{"formula": "CsLaSSe", "sg": "R3m, #160", "xc": "PET-OMat-S (machine-learned potential)", "volume [Å³ per atom]": 35}
{"formula": "LaScSbTe", "sg": "R3m", "xc": "MACE-MPA-0 (machine-learned potential)", "shear modulus (Hill average) [GPa]": 29.83, "Young's modulus (Hill average) [GPa]": 75.89, "elastic constant C11 [GPa]": 93.67, "elastic constant C12 [GPa]": 31.71, "elastic constant C13 [GPa]": 42.38, "elastic constant C33 [GPa]": 79.09}
{"formula": "RbAg2YCl6", "sg": "R-3, #148", "case": "same cell size and shape as KAg2YCl6", "xc": "DFT-PBEsol", "lowest optical phonon at the zone centre (negative if imaginary) [cm⁻¹]": 31.86, "mean electronic relative permittivity": 3.064, "long-wavelength refractive index (mean over directions)": 1.750, "birefringence (extraordinary less ordinary index)": -0.194}
{"formula": "Pb3SeTe2", "sg": "Immm, #71", "case": "(001) biaxial strain, ε = +1%", "xc": "DFT-HSE06", "lattice constant a [Å]": 4.565, "lattice constant b [Å]": 6.484, "lattice constant c [Å]": 13.49, "density [g/cm³]": 7.948, "mean distance to the nearest neighbour [Å]": 3.173, "shortest distance from Se to its first shell of neighbours [Å]": 3.107}
{"formula": "In3Al3P2Sb4", "sg": "P3m1", "case": "at 6 GPa", "xc": "DFT-HSE06", "theoretical smallest direct gap [eV]": 0.362}
{"formula": "AgCuHgSiTe4", "sg": "I-4", "xc": "PET-OMat-S (machine-learned potential)", "elastic constant C44 [GPa]": 24.12, "Poisson's ratio (Hill average)": 0.328, "longitudinal speed of sound in a polycrystal [km/s]": 3.224, "transverse speed of sound in a polycrystal [km/s]": 1.631, "elastic Debye temperature [K]": 174.1}
{"formula": "CaScGe2", "sg": "Amm2, #38", "xc": "AM05", "energy of formation [eV per atom]": -0.7}
{"formula": "Al2PAsO8", "sg": "Cmmm", "case": "+2.4% shear strain between [001] and [100]", "xc": "DFT-PBEsol", "remark": "without LO-TO splitting", "top optical phonon [cm⁻¹]": 865}
{"formula": "Pd3Rh", "sg": "Pm-3m", "xc": "DFT-r2SCAN", "lowest optical phonon at the zone centre (negative if imaginary) [cm⁻¹]": 157.7, "electron-phonon coupling constant λ": 0.375, "electrons' mean free path at 300 K [nm]": 6.659}
{"formula": "LiLu2O3H", "sg": "Immm, #71", "xc": "DFT-HSE06", "theoretical smallest direct gap [eV]": 4.804, "hole mass (harmonic mean over directions) [m_e]": 0.748}
{"formula": "CaFe2O4-type SrIn2O4", "case": "-1.2% axial strain in the [001] direction", "xc": "r2SCAN+rVV10", "energy relative to the unstrained cell [meV/atom]": 1.168, "uniaxial stress, positive in tension [GPa]": -2.321}
{"formula": "TiVW2", "sg": "P4/mmm, #123", "xc": "LAK", "density of states within about 0.2 eV of the Fermi level [states/eV per atom]": 1.246, "mean Fermi velocity [10⁵ m/s]": 4.264}
{"formula": "Sn4PbGeSi2", "sg": "I-4, #82", "xc": "vdW-DF-cx", "energy of formation [eV per atom]": 0.2}
{"formula": "Hg2Cd2SeTe3", "sg": "Fmm2", "xc": "DFT-r2SCAN", "volume [Å³ per atom]": 34}
{"formula": "SrLaAu2P2", "sg": "P-3m1", "xc": "DFT-r2SCAN", "resistivity at 300 K [μΩ cm]": 96}
{"formula": "Ta5Ru", "sg": "C2/m, #12", "xc": "DFT-r2SCAN", "lowest optical phonon at the zone centre (negative if imaginary) [cm⁻¹]": 120.0}